Simulation summary

Co5Mo(10-10) surface in P-62m, No. 189, 7.5 Å film | DFT-HSE06 | calculated band gap: 0.00 eV
Ir2TaScCa, film with its surfaces parallel to the (100) planes, about 9 Å thick | DFT-HSE06 | calculated band gap: 0.00 eV
La2GeI2 in R-3m, No. 166, freestanding sheet, 2 layers | rev-vdW-DF2 | calculated band gap: 0.38 eV
La3GeS2(001) surface in Immm, No. 71, 18.8 Å film | DFT-HSE06 | calculated band gap: 0.00 eV
InSc2Y3N6(010) surface in Cmmm, No. 65, 7.1 Å film | DFT-HSE06 | calculated band gap: 2.19 eV
cubic Sn3Y | DFT-PBEsol | calculated band gap: 0.00 eV
AlRh2Nb in P4/mmm, No. 123 | DFT-HSE06 | calculated band gap: 0.00 eV
ZrZn2Ge2 in Cmcm, No. 63 | r2SCAN+D3(BJ)-ATM | calculated band gap: 0.00 eV
rubidium bromide in R3m, No. 160 | DSH | calculated band gap: 7.51 eV; vs lab value: RbBr (NaCl structure, Fm-3m): band gap 7.2 eV
YMg4Ca5(110) surface in P4/mmm, No. 123, 8.2 Å film | DFT-r2SCAN | calculated band gap: 0.00 eV
Na2ZnPH in P21/m, (100) surface, 12.0 Å film | DFT-HSE06 | calculated band gap: 1.61 eV
aluminium antimonide(100) surface in P4_2/mnm, No. 136, 7.5 Å film | DFT-HSE06 | calculated band gap: 0.45 eV; vs lab value: bulk AlSb (zincblende, F-43m): band gap 1.6 eV (0 K)